{"compound": "AlAsO4", "space_group": "I41/amd", "method": "r2SCAN+D4", "remark": "doubtful", "harmonic mean of the directional hole effective masses [m0]": 1.570}
{"compound": "MgHgO₂", "space_group": "R-3m, No. 166", "method": "TASK", "harmonic mean of the directional hole effective masses [m0]": 1.351}
{"compound": "Zn₆ZrO₈", "space_group": "Fm-3m, No. 225", "method": "r2SCAN", "harmonic mean of the directional hole effective masses [m0]": 0.870}
{"compound": "YSbO₃", "space_group": "R3m, No. 160", "method": "r2SCAN", "remark": "doubtful", "harmonic mean of the directional hole effective masses [m0]": 2.158}
{"compound": "Ca4PI5", "space_group": "C2/m", "method": "LDA", "harmonic mean of the directional hole effective masses [m0]": 0.687}
{"compound": "ZnCdAl₄O₈", "space_group": "C2/m, No. 12", "method": "r2SCAN+D3(BJ)", "remark": "doubtful", "harmonic mean of the directional hole effective masses [m0]": 1.679}
{"compound": "Cd₂Zn₆S₅Se₃", "space_group": "P3m1, No. 156", "method": "LMBJ", "harmonic mean of the directional hole effective masses [m0]": 0.612}
{"compound": "BaAu₂SiSe₂Te₂", "space_group": "C2, No. 5", "method": "r2SCAN+D3(BJ)-ATM", "harmonic mean of the directional hole effective masses [m0]": 0.500}
{"compound": "K₅H₄I", "space_group": "Immm, No. 71", "method": "HLE17", "remark": "doubtful", "harmonic mean of the directional hole effective masses [m0]": 6.445}
{"compound": "Na₄HCl₂Br", "space_group": "P2/m, No. 10", "method": "r2SCAN", "harmonic mean of the directional hole effective masses [m0]": 2.100}
{"compound": "La₂C₂N₄IBr", "space_group": "Pm, No. 6", "method": "PBEsol", "remark": "doubtful", "harmonic mean of the directional hole effective masses [m0]": 0.732}
{"compound": "Mg3CdHg2S6", "space_group": "C2/m", "method": "r2SCAN", "harmonic mean of the directional hole effective masses [m0]": 1.061}